DFT results

titanium nitride (#139), carbon replacing nitrogen, doped at 1 in 16, biaxially strained by -0.75% in the (001) plane
functional: DFT-PBEsol
unit-cell parameter a: 2.951 angstrom
unit cell dimension c: 4.227 angstrom
average distance from the dopant site to its 6 nearest neighbors: 2.081 angstrom
ΔV/V (per-atom volumes): 0.215 %

Au<sub>5</sub>Ag (110) (#12), d<sub>slab</sub> = 8.2 Å
functional: EAM (force field)
surface energy γ: 1.18 J m⁻²

TaW7N8 (Pm)
functional: DFT (LDA)
N(E) within ~0.4 eV of E<sub>F</sub>: 0.468 states/eV per atom

SnCuO<sub>2</sub> (100) (#129), d<sub>slab</sub> = 7.7 Å
functional: PET-OMAD-S (machine-learned potential)
surface energy γ: 0.50 J m⁻²